DFT results

alpha-quartz SiO2 [P3221], Ga substitutional on Si (GaSi), charge +1, spin 1, about C1 symmetry, nucleus: O with 2 Si at 1.60 to 1.64 Å, 2.48 Å from the atom with the most spin; DFT-HSE06 (remark: HSE06, which gave the structure, may spread the hole too far); net p spin on the atom (in its PAW sphere) 0.100 electrons